Simulation summary

According to DFT (r2SCAN), a free-standing 1.12 nm thick (110) film of W [Im-3m] (5 atomic layers, with 7 N atoms/nm² adsorbed in an ordered layer on the top face) has a perpendicular offset Δz of N above the highest-lying atom of the film of 1.06 Å and a smallest N adatom–W nearest-neighbour separation of 1.99 Å.